## Cs3Rb2AuSb2 (cesium rubidium gold antimonide) (R-3m)
HISS results
calculated band gap E_g: 1.8 eV